DFT results

crystal  case  theory  remark  desorption energy E_des of the volatile product [eV]
a-SiO2 with Si-CH3 species at an areal density of 4.1 nm⁻²  etch step (*O)3Si(CH3) + HF(g) + NH3(g) → (*O)2SiF(CH3) + *OH + NH3(g) (HF breaking the Si-O back bond, with NH3 as the proton's relay), scission of the 1.66 Å bond at the Si with starting bonds Si-O 1.61, 1.64, 1.66 Å and Si-C 1.84 Å, in-plane cell area 1.45 nm²  RPBE//r²SCAN+rVV10  not checked against measurements; a better way to the gas may need less; may include the release of crowding strain; one patch of a glass that a learned potential made; one site of one small amorphous model  0.21